Calculated properties

At the r2SCAN with the gap of HSE06, with independent particles level, orthorhombic SrNb₆O₁₆ [Amm2] shows a highest principal long-wave refractive index of 2.44 and an energy of the single oscillator that stands for its dispersion of 6.3 eV. At the r2SCAN with the gap of HSE06, with independent particles level, trigonal SrGeTeO₆ [P312] shows a highest principal long-wave refractive index of 1.79 and an energy of the single oscillator that stands for its dispersion of 11.3 eV. At the r2SCAN with the gap of HSE06, with independent particles level, BiAl(BO3)2 [C2] shows a highest principal long-wave refractive index of 1.78 and an energy of the single oscillator that stands for its dispersion of 10.0 eV. At the r2SCAN with the gap of HSE06, with independent particles level, orthorhombic K₂GeAs₂ [Ibam] shows a highest principal long-wave refractive index of 2.78 and an energy of the single oscillator that stands for its dispersion of 4.1 eV. According to r2SCAN with the gap of HSE06, with independent particles, cubic NaTaN₂ [Fd-3m] has a highest principal long-wave refractive index of 3.05 and an energy of the single oscillator that stands for its dispersion of 3.3 eV. At the r2SCAN with the gap of HSE06, with independent particles level, tetragonal Ag₂ZnSiTe₄ [I-4] shows a highest principal long-wave refractive index of 2.94 and an energy of the single oscillator that stands for its dispersion of 3.9 eV. According to r2SCAN with the gap of HSE06, with independent particles, thortveitite-type Sc₂Si₂O₇ has a highest principal long-wave refractive index of 1.78 and an energy of the single oscillator that stands for its dispersion of 11.5 eV. According to r2SCAN, with independent particles, cubic Zn₃BeTe₄ [P-43m] (gap: own) has a highest principal long-wave refractive index of 2.79 and an energy of the single oscillator that stands for its dispersion of 4.8 eV. According to r2SCAN with the gap of HSE06, with independent particles, half-Heusler TaRuSb has a highest principal long-wave refractive index of 4.02 and an energy of the single oscillator that stands for its dispersion of 4.0 eV.